Crystal	Space group	Functional	Result
MnTi2GeO6	R3	r2SCAN with spin–orbit coupling	magnetic anisotropy constant 0.019 MJ/m³; magnetic anisotropy energy 0.014 meV per magnetic atom
RuY₂Ge₂	C2/m	DFT (r2SCAN)	elastic constant (C46) -1.5 GPa
ZnIr₅Ti₂B₂	P4/mbm	DFT (r2SCAN)	nearest neighbours (Ir–B) 2.15 Å; nearest neighbours (Ir–Zn) 2.57 Å; nearest neighbours (Ti–B) 2.58 Å
NiSr₂SbO₆	C2/m	r2SCAN+U	field gradient Vzz (Sr) -2.11 ×10²¹ V/m²; field gradient's asymmetry (Sr) 0.99; quadrupole coupling size (Sr) 15.6 MHz; highest NQR line (Sr) 2.38 MHz; field gradient Vzz (Ni) -2.22 ×10²¹ V/m²; field gradient's asymmetry (Ni) 0.01
Pt₃Ca₂Sb	R3̄m	DFT (r2SCAN)	permittivity at 633 nm (ε1) -8.1; permittivity at 633 nm (ε2) 11
NiY₅S₄	C2/m	DFT (r2SCAN)	formation energy -1.89 eV per atom
AuBi₂O₅	P4/ncc	DFT (r2SCAN)	formation energy -0.87 eV per atom
Sc₂La₂O	P4/mmm	DFT (r2SCAN)	electrons per atom (filled shells, O 2p) 4.8; band centre from the Fermi level (filled shells, O 2p) -5.33 eV